Simulation summary

Compound, Symmetry, Functional, Average distance from Pd to its 12 nearest neighbors [Å]
Co4Pd, #12, PBEsol, 2.567
PtCo2Pd, #12, PBEsol, 2.637